Calculated properties

| Formula | Symmetry | Theory | Result |
|---|---|---|---|
| Mn3O(OH)5 | P1, triclinic | r²SCAN+U+rVV10 | cell volume per atom 8.6 Å^3/atom |
| SiO2 | Cmcm, orthorhombic | DFT (PBE) | magnetization M 0.00 μ_B/atom |